Calculated properties

When Nb2MoPd (P4/mmm) is calculated with DFT (r2SCAN), the lowest optical phonon frequency at Γ (imaginary shown as negative) is 129.2 cm-1.
We ran G0W0+BSE on NaAgF2 (P63/mmc) and found that its binding energy Eb of the lowest-energy direct exciton is 1.522 eV and its BSE refractive index at 589 nm is 1.587.
When Ti4PtZn (Cmmm) is calculated with DFT (PBEsol), the bulk elastic modulus is 150 GPa.
When BAl3P3Sb (Pmm2) is calculated with DFT (r2SCAN), the volume per atom is 20.1 A^3/atom.
When LiTa2NbO8 (C2) is calculated with DFT (PBEsol) (remark: doubtful: the cell isn't fully relaxed), the one-third of the trace of the high-frequency dielectric tensor is 5.335 and the zero-frequency electronic refractive index (directional average) is 2.310.
We ran PBEsol on HSE06 bands + SOC on ZnSiN2 (R3m) (at 20 GPa) and found that its isotropic average of the electron mobility at T = 300 K is 301.7 cm2/V·s, its electron mobility perpendicular to the c axis at 300 K is 336.0 cm2/V·s and its electron mobility parallel to c at 300 K is 233.3 cm2/V·s.
We ran PBEsol+D3(BJ) on Sr2BaAl (P4mm) and found that its volume per atom is 39.8 A^3/atom.
We ran DFT (r2SCAN) on V6PtNi (Pm-3) and found that its unit-cell parameter a is 4.715 Å, its density ρ is 8.861 g/cc and its mean nearest-neighbour distance is 2.390 Å.